MgAu3 [P6_3/mmc], (10-10) facet by r2SCAN -> work function 4.85 eV
CsBiCo2O6 [R-3] by r2SCAN -> volume 16.6 Å³ per atom